the gas-phase protolysis W(NH2)3Cl3 + NH3 → W(NH2)4Cl2 + HCl / PW6B95-D3(BJ)//ωB97X-D3(BJ) (ωB97X-V for some structures) (remark: the same calculation in ωB97M-V missed its lab check on activation energies) / TS enthalpy at 298 K relative to separated reactants (singlet pathway, step 1 of 2) 17.7 kJ/mol
amorphous indium gallium zinc oxide with an atomic ratio of In:Ga:Zn = 2:3:1, O atom (bonded to 2 In, 1 Ga and 1 Zn at 1.89 to 2.27 Å), defect-free, melt-quenched sample 6 / LAK on r²SCAN geometries (remark: such values missed their lab check; a learned potential made the glass) / nuclear quadrupole coupling constant C_Q of ¹⁷O -3.00 MHz
P diffusion in bulk Rh / DFT-PBEsol (remark: the same calculation in r2SCAN missed its lab check) / migration energy of the substitutional phosphorus–rhodium vacancy complex 0.80 eV / migration barrier of the P interstitial or interstitialcy 2.21 eV
one H substituting for O in amorphous In-Al-Zn oxide (In:Al:Zn = 3:1:2), H attached to Al (1.65 Å) and a second Al (1.67 Å), 2.65 Å from the closest O, charge state q = -1 / DFT-r2SCAN (remark: a learned potential made the glass; this method's wavenumbers just missed their lab check) / highest hydrogen mode frequency, harmonic 1939 cm^-1 / net Bader charge of H -0.83 e
monoclinic HfO₂, Br at the O position, charge 0, spin 1/2, on the O site with 3 Hf at a mean 2.08 Å, about C1 symmetry, nucleus: Br with 3 Hf at 2.49 to 2.68 Å and 4 O at 2.60 to 2.84 Å, part of the defect, 2.49 Å from the atom with the most spin / DFT-HSE06 (remark: the isotropic part lacks core polarization) / principal ⁷⁹Br hyperfine value (smallest in size) -14.9 MHz / principal ⁷⁹Br hyperfine value (middle in size) -17.1 MHz / principal ⁷⁹Br hyperfine value (largest in size) -24.7 MHz
amorphous In-Ga-Zn oxide (In:Ga:Zn = 10:1:1), In atom (bonded to 5 O at 2.00 to 2.31 Å), defect-free, quenched sample 7 / r²SCAN with semicore states (remark: such values missed their lab check, which had only other elements; a learned potential made the glass) / ¹¹⁵In quadrupole coupling C_Q (eQV_zz/h) -367 MHz
h-BN (No. 194), Si at the B position neighboring a vacant N site, at the measured lattice, charge -1, spin 1/2, about C2 symmetry, nucleus: B with 3 N at 1.42 to 1.44 Å, 2.68 Å from the atom with the most spin, mean of 2 alike / DFT-HSE06 / ¹¹B nuclear quadrupole coupling eQV_zz/h 3.74 MHz / η_EFG 0.15 / Voronoi spin population of the atom 0.015 electrons / atomic s spin population ρs (PAW sphere) 0.001 electrons / atomic p spin population ρp (PAW sphere) 0.009 electrons
amorphous indium gallium zinc oxide with an atomic ratio of In:Ga:Zn = 2:1:3, O atom (bonded to 1 In, 1 Ga and 2 Zn; to 1 Ga and 2 Zn without the defect; 2.64 Å from the defect) at two interstitial H from a split H2 (charge 0; as one H on metal and a hydroxyl; the metals nearest to either H are Zn at 1.7 Å, Zn at 1.8 Å, Zn at 2.2 Å, In at 2.6 Å and In at 2.8 Å) / DFT-r2SCAN (remark: such values missed their lab check; a learned potential made the glass) / nuclear quadrupole coupling constant C_Q of ¹⁷O -1.98 MHz / quadrupolar asymmetry 0.49
glassy HfOF₂, ligand transfer F* + AlCl(CH3)2 → Cl* + AlF(CH3)2, which hands Cl to a top Hf atom (originally bonded to 6 F), 1.39 nm² slab cell / HSE06-D3(BJ)//r²SCAN+rVV10 (remark: not checked against measurements; one site of one small amorphous model) / reactant adsorption energy before reaction (negative means binding) -2.00 eV / reaction energy ΔE = E(separated products) − E(separated reactants) 0.02 eV / energy change from the separated reactants to the products as adsorbed, desorption not included -2.04 eV / product desorption energy 2.07 eV
an adlayer of iPr-dad on Al-terminated NiAl(100), 1.49 nm² cell, iPr-dad: 1,4-diisopropyl-1,4-diazabutadiene / rev-vdW-DF2 / φ (coverage 0.7 nm⁻²) 3.42 eV / mean atoms-in-molecules (Bader) net charge per adsorbate at 0.7 per square nanometre -1.84 e / φ (coverage 1.3 nm⁻²) 2.89 eV / mean atoms-in-molecules (Bader) net charge per adsorbate at 1.3 per square nanometre -1.88 e / φ (coverage 2.0 nm⁻²) 2.48 eV / mean atoms-in-molecules (Bader) net charge per adsorbate at 2.0 per square nanometre -1.90 e
BaTiO₃–BaSnO₃ perovskite superlattice with (110) orientation, 1/1 periodicity in cation planes, stress-free P4mm structure, pseudocubic frame with a ≤ b / r²SCAN+rVV10 (remark: not checked against measurements) / average polar shift of Ti in the a direction 0.000 Å / mean Ti polar displacement along the b axis 0.000 Å / mean polar off-centring of titanium along the c axis 0.179 Å / ionic contribution to the polarization based on formal charges 13.0 μC/cm²
short-circuited RuAl(001)/Al₀.₆₇Sc₀.₃₃N(0001)/RuAl(001) capacitor with a wurtzite film and Ru-terminated electrodes, 8 cation planes thick, ordered alloy with zigzag chains of the rarer cation, CsCl-type RuAl strained to fit the film, abrupt single-domain model, polarized from bottom to top, with one N moved from the film's outermost layer into the electrode at the top interface, one per 83 Å², neutral cell / RPBE on r²SCAN+rVV10 geometries (remark: not checked against measurements; the electrode is strained by up to 5.5%) / E(N moved into electrode) − E(N on its original site) 3.01 eV
cubic CaF₂, vacant Ca site, total magnetic moment 1 μB for q = +1 and 0 μB for q = 0 / HISS (remark: one vibration describes it poorly; such barriers missed their lab check, and real ones can be far lower) / classical electron capture barrier at charge +1 from the configuration coordinate diagram 1.98 eV
amorphous Ga-Zn-O with Ga:Zn = 2:1, O atom (neighbours Ga at 1.90 Å (which has 4 O), Ga at 1.90 Å (4 O), Ga at 1.95 Å (4 O); 2.37 Å from the defect) at an O vacancy (charge +2; the missing O was bonded to 2 Ga and 2 Zn; nearest metals Ga at 2.2 Å, Zn at 2.4 Å, Ga at 2.4 Å, Zn at 2.7 Å and Zn at 2.8 Å), broadening width 1 eV, energies corrected to reproduce the experimental peak in ZnO / r²SCAN with a full core hole (remark: such values missed their lab check; a learned potential made the glass) / E_onset (O K-edge, σ = 0.25 Mb) 532.35 eV / O K-edge absorption centroid position in the 528–548 eV window 538.76 eV / O K-edge XAS peak position (1st of 4 peaks) 533.6 eV / energy of the 2nd of 4 peaks in the O K-edge XANES 536.9 eV / hν at O K-edge XAS peak 3 of 4 538.7 eV / O K-edge NEXAFS peak position (4th of 4) 540.7 eV
(2×1)-O on W(110), 0.5 ML, threefold hollow adsorption, band of the Hf-Cl stretch of Cl bonded to Hf and W (mixed with the W-O stretch of O bonded to Hf and two W; one mode per cell) at the reacting site after the step HfCl4 → HfCl3* + Cl*, 1.1 nm² per periodic cell / DFT-PBEsol (remark: the product may have lower forms) / mean length of the bonds involved in the stretch 2.430 Å
hydroxylated α-cristobalite SiO₂(101) (single silanols, 4.9 OH/nm²), C atom (in C5H14OSbSiTe; bonded to 2 H, O and C) of the adsorbed product of the step O-Sb(OEt)2* + Te(SiMe3)2 → O-Sb(OEt)(Te(SiMe3))* + SiMe3(OEt) (earlier: Sb(OEt)3 binds at O-H and loses OEt as EtOH), surface coverage 0.61 nm⁻² / r²SCAN on r²SCAN+rVV10 geometries (remark: the product may have lower forms) / atoms-in-molecules (AIM) charge on C in the ground state 0.47 e
Hf₂Si₂O₅N₂ glass, reaction Si-O + NH3 → Si-NH2 + H-O of one molecule with one Si-O bond, lowest among the bonds of this kind examined / PBE0-D3(BJ) on r²SCAN+rVV10 geometries (remark: barely checked against measurements; a learned potential made the glass; probably about 0.2 eV too low, to judge by coupled cluster on molecules; the search is unsure in glasses with a metal) / transition-state energy relative to the gas-phase molecule and pristine glass 0.43 eV
monoclinic O₂Zr (No. 14), Y at the Zr position neighboring a H interstitial defect, charge -1, spin 1/2, about C1 symmetry, nucleus: Zr with 7 O at 2.03 to 2.29 Å, 3.32 Å from the atom with the most spin / DFT-HSE06 (remark: hardly checked against measurements for such a metal; this charge is never the stable one; the orbital term is left out, and may be large; the isotropic part lacks core polarization) / ⁹¹Zr dipolar hyperfine term T (A∥ = a_iso + 2T) -1.39 MHz
hexagonal AlCTi₂ (No. 194), vacancy-mediated Au diffusion, replacing aluminum, with an aluminum-site vacancy as its partner / RPBE on r²SCAN geometries (remark: the same calculation in r2SCAN missed its lab check; diffusion in real samples may be far faster) / Q with thermal equilibrium vacancies (relative to bulk Al) 3.43 eV
5-layer stack of H-MoTe2 in AbA BcB AbA BcB CaC stacking, stacking listed bottom to top, anions in uppercase / rev-vdW-DF2 with spin-orbit coupling (remark: not checked against measurements) / difference in mean electrostatic potential at the atomic sites (layer 2 minus layer 1, counted from the bottom) -45.2 mV / difference in mean electrostatic potential at the atomic sites (layer 3 minus layer 2, counted from the bottom) 51.8 mV / difference in mean electrostatic potential at the atomic sites (layer 4 minus layer 3, counted from the bottom) -56.4 mV / difference in mean electrostatic potential at the atomic sites (layer 5 minus layer 4, counted from the bottom) -65.6 mV
the gas-phase dissociative electron attachment e⁻ + Si(SiMe3)Cl3 → Si(SiMe3)Cl2 + Cl⁻ / CCSD(T)//ωB97X-D3(BJ) (remark: not checked against measurements) / thermochemical threshold at 0 K 1.10 eV
reactant complex of the gas-phase ligand exchange Sc(MeCp)3 + Al(CH3)3 → Sc(MeCp)2(CH3) + Al(MeCp)(CH3)2, calculated as a singlet / r²SCAN-D4//ωB97X-D3(BJ) (remark: not checked against measurements) / ΔH(298 K) relative to separated reactants -63.8 kJ/mol
H substituting for one Si atom at a depth of 4.5 Å in Si-terminated IrSi(011), b < a < c setting, H off-centre in the vacancy, vacancy formation included / RPBE on rescaled rev-vdW-DF2 geometries (remark: the same calculation in rev-vdW-DF2 missed its lab check on pure metals; a whole plane shifted sideways, so it may depend on the slab's size) / E_f(H_Si) with μ_H = ½ E(H₂, g) and μ_Si from bulk Si 2.80 eV
tetragonal O₄SiZr (No. 141), P at the Si position, spin-polarized, total moment 1 μB at charge state -2 and 0 μB at charge state -3, not the lowest-energy structure but a metastable one at charge state -3 / DFT-r2SCAN (remark: one charge is never the lowest (negative U); one charge would lose its carrier to a band; such energies were too low in their lab check) / vertical photoionisation energy for electron release from charge state -3 1.00 eV / vertical emission energy for radiative hole capture at charge state -3 4.24 eV
transition state for the gas-phase silylation reaction SiBr₄ + Si₂Cl₆ → SiBr₃SiCl₃ + SiBrCl₃, on the S = 0 spin surface / ωB97X-D3(BJ) / bond-breaking Si···Br distance 2.34 Å / Mayer bond order for the Si-Br bond being cleaved 0.80 / length of the Si-Si bond being cleaved 3.15 Å / MBO of the breaking Si–Si bond 0.31 / forming-bond distance r(Si–Si) 3.19 Å / Mayer BO (Si-Si, forming) 0.31
amorphous Ga-Zn-O with Ga:Zn = 1:5, Zn atom (bonded to 4 O; 3.02 Å from the defect) at an O vacancy with one H 2.3 Å away (charge -1; as H on metal; the missing O was bonded to 1 Ga and 3 Zn; the metals nearest to the vacant site are Zn at 1.3 Å, Ga at 1.5 Å, Zn at 2.0 Å, Zn at 2.4 Å and Zn at 3.5 Å) / LAK on r²SCAN geometries (remark: such values missed their lab check; a learned potential made the glass; metals trap two of the electrons, and in HSE06 such forms are almost never as stable as charge +1) / zinc-67 quadrupolar coupling C_Q 11.3 MHz
2H-MoS₂, Cl at the S position neighboring N at the S position, 2H polytype, at the measured lattice, charge -1, Cs symmetry, local vibrational mode: the 3rd highest of 4 / DFT-r2SCAN / harm. freq. 550 cm^-1 / ν̃_harm (¹⁴N → ¹⁵N at the defect's N) 534 cm^-1
4H-CSi (No. 186), Pd at the Si position, 4H polytype, charge -1, spin 3/2, on the hexagonal site of Si, about C3v symmetry, nucleus: Si with 4 C at 1.87 to 1.89 Å, 6.18 Å from the atom with the most spin, mean of 3 alike / DFT-HSE06 (remark: the isotropic part lacks core polarization) / ²⁹Si a_iso -2.22 MHz / ²⁹Si anisotropic hyperfine parameter b (with A∥ = a + 2b) -0.19 MHz
the gas-phase abstraction SiH3N(CH3)2 + NH2 → SiH3N(CH2)(CH3) + NH3 / transition-state theory with Eckart tunneling on ωB97M-V//ωB97X-D3(BJ) / log₁₀ of the rate coefficient in cm³ molecule⁻¹ s⁻¹ at 100 °C in the high-pressure limit -15.1 / log₁₀ of the rate coefficient in cm³ molecule⁻¹ s⁻¹ at 200 °C in the high-pressure limit -14.7 / log₁₀ of the rate coefficient in cm³ molecule⁻¹ s⁻¹ at 300 °C in the high-pressure limit -14.4 / log₁₀ of the rate coefficient in cm³ molecule⁻¹ s⁻¹ at 400 °C in the high-pressure limit -14.1
reaction Pt(MeCp)(CH3)3* + H* → Pt(MeCp)(CH3)2* + CH4* on Pt(111) / rev-vdW-DF2 (remark: this method puts whole depositions too far uphill; an adsorbate's ring lies on the surface, and has nearly left its metal) / ΔE of reaction with adsorbates at infinite separation -1.97 eV
initially clean monoclinic WO₃(001) with 5.5 O atoms per nm² replaced by S, reaction O(surface) + 1/2 S2(g) → S(surface) + 1/2 O2(g), 1.08 nm² slab cell / rev-vdW-DF2//r²SCAN+rVV10 (remark: not checked against measurements) / mean reaction energy between zero coverage and this coverage 1.89 eV
cubic Al₂Pt (No. 225), P interstitial defect, most stable site, P replaces Pt and kicks it off its lattice site, P bonded to 8 Al, displaced Pt off-lattice / DFT-r2SCAN / P vibrational energy ħω (lowest of three modes, frozen host lattice) 28 meV / energy quantum of the second-highest of the three localised phosphorus vibrations with the host held fixed 28 meV / highest vibrational mode energy ħω of P (host atoms fixed) 30 meV